First-principles data

With r2SCAN meta-GGA, we obtain for ZrCr3Al2C2 (P3m1) a theoretical density of 5.465 g/cm³, a mean nearest-neighbor separation of 2.178 Å, a lattice constant a of 2.946 Å, a cell length c of 13.15 Å and an avg. NN distance at the Zr site (3 neighbors) of 2.262 Å.
With vdW-DF-C09, we obtain for KNiO6I (P312) (+2.4% uniaxial strain along [0001], other dimensions held) a computed Eg of 1.20 eV.